Simulation summary

At the a learned potential, on a structure that the potential relaxed and DFT didn't level, K2LiB3F12 (#5) shows a MLIP-relaxed volume (no DFT relaxation) of 15.56 Å^3/atom, a MLFF formation energy E_form of the MLFF-optimised structure without DFT re-optimisation of -3.218 eV/atom and a MLIP energy above competing phases (MLIP-relaxed structure, no DFT relaxation) of 44 meV atom⁻¹.
At the HSE06+D3 level, LiMgAs (#62) shows a volume per atom of 15.9 Å^3/atom.
At the DFT-r2SCAN level, AgSbP2S6 (P21) shows a volume per atom of 23.2 Å^3/atom.
At the r²SCAN+rVV10 level, YHBr (R-3m) shows a formation energy of -1.46 eV/atom.
According to DD-r²SCANH with spin-orbit coupling, RbAg(IO3)4 (#1) has a calculated VBM–CBM gap of 3.01 eV.
According to DFT-r2SCAN, Na3AlP2 (#72) (temperature: 300) has a phonon thermal conductivity κ_ph in the direction where it is highest, from the Boltzmann equation with r2SCAN at 300 K of 1.99 W/(m K), a worst-direction phonon thermal conductivity k_ph at 300 K (Boltzmann transport, r2SCAN) of 1.31 W/(m K), a max/min LTC anisotropy at 300 K (DFT-r2SCAN + BTE) of 1.52, a lattice contribution to the thermal conductivity at 300 K (directional average, single isotope per element, r2SCAN + BTE) of 1.57 W/(m K), an average relative linewidth ⟨Γ/ω⟩ at 300 K from the r2SCAN phonon Boltzmann equation of 4.6 % and a coherence fraction κ_C/(κ_P + κ_C) at 300 K from r2SCAN BTE calculations of 21 %.
According to DFT-HSE06, Pb2(C2O4)Cl2 (C2/m) has a calculated E_g^dir of 4.38 eV.
According to DFT-PBEsol, Zr2Cu (#140) has a logarithmic average phonon frequency ω_log of 11.0 meV, a λ_L (clean limit) of 85 nm, a coherence length ξ of the defect-free superconductor of 7 nm, a Fermi-surface variation of the superconducting energy gap Δ of 34 % and a λ⟨ω²⟩ of 284 meV².